Task: estimate the r2SCAN+rVV10 result for the Au₃Pd (110) surface (I4/mmm).
Answer: γ_surf 1.61 J m⁻²

Q: What does r2SCAN give for the CuGdS₂ (101) surface (P2₁/c)?
A: The γ_surf is 0.71 J m⁻².

Q: What does r2SCAN give for the (001) surface of MgZn3Te4 (I-42m)?
A: The γ_surf is 0.41 J m⁻².

Task: estimate the r2SCAN+rVV10 result for the (010) surface of Tl2Cu2ZrTe4 (C222).
Answer: γ_surf 0.29 J m⁻²

Task: estimate the r2SCAN result for the (021) surface of Hf2ZrO (Cmmm).
Answer: γ_surf 1.98 J m⁻²

Task: estimate the r2SCAN+rVV10 result for the N₄Sr₄Ti (011) surface (P1̄).
Answer: γ_surf 1.05 J m⁻²

Task: estimate the r2SCAN result for the (10-10) surface of Zr3N (R-3c).
Answer: γ_surf 2.04 J m⁻²

Task: estimate the r2SCAN result for the (14-50) surface of Mg3TeO6 (R-3).
Answer: γ_surf 1.49 J m⁻²

Task: estimate the r2SCAN result for the Fe₄MnSi₃ (321) surface (Im3̄m).
Answer: γ_surf 2.33 J m⁻²

Task: estimate the r2SCAN result for the (100) surface of H-type La2Si2O7 (P-1).
Answer: γ_surf 0.76 J m⁻²

Task: estimate the r2SCAN result for the TiV₃ (100) surface (Fm3̄m).
Answer: γ_surf 1.99 J m⁻²

Task: estimate the r2SCAN result for the half-Heusler titanium nickel tin (111) surface (F4̄3m) (non-spin-polarized).
Answer: γ_surf 1.86 J m⁻²

Task: estimate the r2SCAN result for the AgGeInSe₄ (100) surface (I4̄).
Answer: γ_surf 0.56 J m⁻²

Task: estimate the r2SCAN result for the CoFeHo (100) surface (Imma).
Answer: γ_surf 1.79 J m⁻²

Task: estimate the r2SCAN+rVV10 result for the (211) facet of MoF₆ (molybdenum hexafluoride) (Pnma).
Answer: γ_surf 0.14 J m⁻²

Task: estimate the r2SCAN result for the Cd₂HgMgS₄ (101) surface (I4̄2m).
Answer: γ_surf 0.60 J m⁻²

Q: What does r2SCAN+rVV10 give for the Ag₂Br₂Cl₂Zn (120) surface (Pmn2₁)?
A: The γ_surf is 0.26 J m⁻².

Q: What does r2SCAN give for the CsH₃Mn (101̄1) surface (R3̄m)?
A: The γ_surf is 0.26 J m⁻².

Q: What does r2SCAN give for the Ag₅Li₅Mg₂ (301̄) surface (C2/m)?
A: The γ_surf is 0.76 J m⁻².

Q: What does r2SCAN give for the (001) surface of Mg3MnRh4 (Pmmm)?
A: The γ_surf is 1.70 J m⁻².

Q: What does r2SCAN give for the AlC₂InV₄ (0001) surface (P6̄m2)?
A: The γ_surf is 1.61 J m⁻².

Task: estimate the PBEsol result for the (11-24) surface of HfTiAl (P63/mmc).
Answer: γ_surf 2.06 J m⁻²

Task: estimate the r2SCAN+rVV10 result for the CdMgTe₄Zn₂ (102) surface (I4̄).
Answer: γ_surf 0.42 J m⁻²

Task: estimate the r2SCAN+rVV10 result for the MnP-type platinum monogermanide (001) surface (Pnma).
Answer: γ_surf 1.40 J m⁻²